Simulation summary

Pb2HgO2Cl2 (001) (C2/m, monoclinic) by optB86b-vdW -> ionization potential (IP) 6.1 eV
Zr3Pb2H4 (I4/mmm) by r²SCAN -> net magnetization 0.0 μ_B/atom
lithium magnesium gallium oxide Li15Mg2Ga15O32 (R-3m, rhombohedral) by r²SCAN -> net magnetization 0.0 μ_B/atom
SrRhGa (P213) by r2SCAN+rVV10 -> E_form -0.6 eV per atom
ScCoNi (Imma) by r²SCAN -> volume 14 Å³/atom
GaP with 30% GaAs, doped with 10^18.2 cm⁻³ Be, grown at 750 °C with anion share 0.4 by VASP (PBEsol) (remark: an upper limit) -> decimal logarithm of the compensation charge density in cm⁻³ 12
Ca in Al9Ga27N36 by HSE06 with charge correction, and PBE+U band edges corrected to HSE06 -> Et − Ev 0.8996 eV
solid solution of 50 mol% GaP in GaAs, Zn-doped at a level of 10^17.45 cm⁻³, grown under hydrogen (10^−1 bar, 550 °C, anion share 0.57) and thermally annealed at 550 °C by our DFT code (r2SCAN) -> decimal logarithm of the hole number density per cubic centimetre 17.40, log₁₀(solubility/cm⁻³) 19.96, dopant supersaturation -0.841 eV
CdRh2O4 (Fd-3m) by HSE06 -> computed bandgap energy 2.8 eV
scandium silicide Sc3Si2 (P4/mbm, tetragonal) by PBE -> ρ 3.28 g/cc, energy relative to the most stable decomposition products 49 meV per atom, atomisation energy per atom 5.03 eV per atom, DOS at EF 1.07 per eV per atom
Si, doped with 10^20.41 cm⁻³ B, grown at 1200 °C by HSE (25% exact exchange in Si, 33% in Ge) -> acceptor energy level 0.0283 eV
Ca5Si3 (I4/mcm), (103) surface by r²SCAN -> γ_surf 0.9 J m-2
LaNi4Cd (Cmmm) by r²SCAN -> net magnetization 0.0 μ_B/atom
Mn4Cu3As4 (I-42m), (101) surface by learned potential, on a structure that it relaxed and DFT didn't -> H adsorption energy from a machine-learned potential (structure relaxed with the same potential) -0.34 eV, CH3 adsorption energy from relaxation with a machine-learned potential 0.75 eV, hydrogen adsorption energy minus CH3 adsorption energy, relaxed and evaluated with a machine-learning interatomic potential -1.08 eV
BN: monolayer hexagonal BN with 2 B and 2 O added, and 1 N removed, structure 2c36cf by our DFT code (PBEsol) -> energy difference ΔE with respect to the starting configuration 1.38 eV
Ta2SeS2 (R3m) by r2SCAN+rVV10 -> computed bandgap energy 0.0 eV